1. SiH(CH<sub>3</sub>)<sub>3</sub>/Mo(110) with 2.3 acac nm⁻² preadsorbed, 1.75 nm² cell, acac: acetylacetonate: rev-vdW-DF2 (remark: this method missed its lab check on clean surfaces; the layer has a lower arrangement that the search missed) surface binding energy of the adsorbate, E<sub>b</sub> (negative if bound) -0.44 eV
2. zinc-blende Si<sub>0.5</sub>Ge<sub>0.5</sub>, vanadium interstitial, an ordered alloy, charge 0, spin 1/2, about C3v symmetry, nucleus: Si with 4 Ge at 2.38 to 2.42 Å and 1 V at 2.53 Å, 2.53 Å from the atom with the most spin: r2SCAN on HSE06 geometries (remark: the ground state is unsure) Voronoi spin population of the atom 0.002 electrons
3. amorphous indium zinc oxide with an atomic In:Zn ratio of 1:5, O atom (bonded to 1 In and 2 Zn; 2.54 Å from the defect) at interstitial H (charge -1; as H on metal; nearest metals In at 1.8 Å, Zn at 1.8 Å, Zn at 2.8 Å, Zn at 2.9 Å and Zn at 3.0 Å): DFT-r2SCAN (remark: not checked against measurements; a learned potential made the glass; usually not the lowest form at this charge; without the cell's charged background, about 0.2 eV higher per unit of positive charge; with the core hole its sign may differ) initial-state chemical shift of the O 1s binding energy from its mean in the defect-free film -0.71 eV, initial-state O 1s core-level binding energy shift relative to the same atom in the defect-free structure -0.29 eV
4. gaseous Mo2Cl10 in the saturated vapor over solid Mo2Cl10, P21/c phase, molecular solid, 4 formula units in each primitive cell: rev-vdW-DF2 (remark: this method missed its lab check on differences between like compounds; melting and decomposition are ignored; the crystal's vibrations may need more k-points; the crystal's electronic state is unsure; this functional's sublimation energies depend on the pseudopotentials) mol. frac. at temp. where VP is 1 Torr 1.5e-05
5. zincite (zinc oxide), Na incorporated on the Zn sublattice paired with an O-site vacancy, charge -1, Cs symmetry, atom: the defect's Na, with 3 O as neighbours: RPBE at r2SCAN's lattice Einstein wavenumber ν̃_E in the stiffest direction with the remaining atoms held fixed 301 cm⁻¹
6. pristine TiN (100) facet, C atom (in C4H10Al; bonded to 3 H and C; one of 2 alike) of the adsorbed product of the step AlEt3 → AlEt2* + Et*, coverage = 0.86/nm2: r2SCAN ΔSCF on r2SCAN+rVV10 geometries (remark: not checked against measurements; the product may have lower forms; the hole is probably overscreened in this small cell) core-level C 1s binding-energy shift (relative to C bonded to 3 H and C in gaseous AlEt3, after adding the adsorbate-free surface's work function) -2.18 eV, final-state (screening) part of the C 1s shift (relative to C bonded to 3 H and C in gaseous AlEt3, after adding the adsorbate-free surface's work function) -1.82 eV
7. amorphous indium gallium zinc oxide with an atomic ratio of In:Ga:Zn = 3:1:1, O atom (bonded to 2 In, 1 Ga and 1 Zn at 1.89 to 2.28 Å), sample 7, generated by quenching, no defect introduced: DFT-r2SCAN (remark: such values missed their lab check; a learned potential made the glass) ¹⁷O NMR quadrupolar coupling parameter C_Q 2.25 MHz, EFG asymmetry parameter η 0.81
8. (-111)-oriented monoclinic HfO<sub>2</sub> after surface hydroxylation (2.3 × 10¹⁴ terminal and 2.3 × 10¹⁴ bridging OH groups/cm²), O atom (in C6H14O2Ti; bonded to C and Ti, and to Hf of the surface) of the adsorbed product of the step O-H* + O-Ti(OiPr)3* → (O)2Ti(OiPr)2* + iPrOH (earlier: Ti(OiPr)4 binds at O-H and loses OiPr as iPrOH), coverage = 0.76/nm2: HSE06 ΔSCF on r2SCAN+rVV10 geometries (remark: its lab check passed, but had no case like this; the product may have lower forms) O 1s core-level binding energy (CLBE, from the surface's pre-adsorption vacuum level, aligned to one measured peak) 535.95 eV, ΔE<sub>B</sub>(O 1s) relative to the substrate line 0.75 eV